{"compound": "BaCa2", "space_group": "Fd-3m", "method": "linear response in LDA", "maximum Stoner factor": 0.56}
{"compound": "Sc2HfTi6", "space_group": "P6/mmm", "method": "linear response in LDA", "maximum Stoner factor": 0.85}